Computed values

compound  space group  method  intensity reflection coefficient at 450 nm [%]  intensity reflection coefficient at 550 nm [%]  intensity reflection coefficient at 633 nm [%]  intensity reflection coefficient at 650 nm [%]
Ca2YGa8  No. 71  r²SCAN  55  54  55  55